[PET-OMAD-S (machine-learned potential)] Sr4P3N in Cm: formation energy = -0.81 eV atom⁻¹
[HSE06] Zr4GaC2P in P-6m2: formation energy = -1.06 eV atom⁻¹
[r2SCAN] Al5P2As3 in R3m: formation energy = -0.67 eV atom⁻¹
[AM05] Ge3Pb11 in R3m (remark: doubtful: it includes the strain energy of another functional's geometry): formation energy = 0.31 eV atom⁻¹
[LDA] Mg2Zn3Se4Te in Imm2: formation energy = -0.80 eV atom⁻¹
[HSE06] CsKCd2As2 in P-3m1: formation energy = -0.47 eV atom⁻¹
[PBEsol] AgAu5Cd2 in I4/mmm: formation energy = -0.14 eV atom⁻¹
[r²SCAN+rVV10] Y6AlGaN2 in Fm-3m: formation energy = -1.17 eV atom⁻¹
[PET-MAD-S 1.6+D3(BJ) (machine-learned potential)] SbScF6 in R-3 (remark: doubtful: it relaxed to a cell whose proportions differ from the given one's by over 8%): formation energy = -3.30 eV atom⁻¹
[HSE06] Cd4SSeTe2 in P-42m: formation energy = -0.66 eV atom⁻¹
[PBEsol] CdAg6Al in P4/mmm: formation energy = -0.07 eV atom⁻¹
[SCAN] NaZnAs in P-6m2 (remark: doubtful: it includes the strain energy of another functional's geometry): formation energy = -0.46 eV atom⁻¹
[r2SCAN] MgZn2S2Se in I-4m2: formation energy = -1.15 eV atom⁻¹
[HSE06] Cs3NaSe in Pm-3m: formation energy = -0.64 eV atom⁻¹
[vdW-DF3-opt2] monoclinic Nb6C5 in C2/m: formation energy = -0.71 eV atom⁻¹
[r²SCAN+rVV10] Mo3Mn3Ir3SiGe2 in Imm2 (remark: doubtful): formation energy = -0.34 eV atom⁻¹
[PET-OMat-S+D3(BJ) (machine-learned potential)] YNaSe2 in P-3m1: formation energy = -1.72 eV atom⁻¹
[HSE06] Mg2ScZrAu2Cu2 in P-4m2 (remark: doubtful: it includes the strain energy of another functional's geometry): formation energy = -0.45 eV atom⁻¹
[HSE06] Zn2SSe in Cm: formation energy = -0.91 eV atom⁻¹
[RPA@r²SCAN] AgMg2BO4 in I-42m: formation energy = -2.30 eV atom⁻¹
[MS-B86bl] TiPt2 in I4/mmm: formation energy = -0.87 eV atom⁻¹
[optB88-vdW] WNbS2Se2 in P-6m2: formation energy = -0.88 eV atom⁻¹
[PBEsol] As2Ga2AlSb5 in R3m: formation energy = 0.13 eV atom⁻¹
[mBEEF] ScMoSnN in P63mc (remark: doubtful: it includes the strain energy of another functional's geometry): formation energy = -0.71 eV atom⁻¹
[PBEsol] Sc4AuIn3 in P4/mmm: formation energy = -0.56 eV atom⁻¹
[TM] AuB in P-3m1: formation energy = 0.47 eV atom⁻¹
[HSE06] Rb2AuF in R-3m: formation energy = -1.40 eV atom⁻¹
[HSE06] Al5As2Sb3 in R3m (remark: doubtful: it includes the strain energy of another functional's geometry): formation energy = -0.38 eV atom⁻¹
[r2SCAN] Sr2MoWO6 in P-1: formation energy = -2.61 eV atom⁻¹
[HSE06] Cs2LiIrCl6 in Fm-3m: formation energy = -1.52 eV atom⁻¹
[PBEsol] Ti2MoGa in Fm-3m: formation energy = -0.36 eV atom⁻¹
[PBEsol] MgZn3Te4 in P-43m: formation energy = -0.49 eV atom⁻¹